Computed values

crystal, space group, method, bulk modulus [GPa]
Ca2Rh12Si7, P-6, r2SCAN, 194